Simulation summary

We ran HSE06 hybrid DFT on I_Se defect in a free-standing 2H-WSe2 monolayer and found that its charge state with the lowest formation energy at midgap E_F is 1 e, its largest stable q (signed) is 1 e and its lowest accessible stable charge state q is 0.00 e.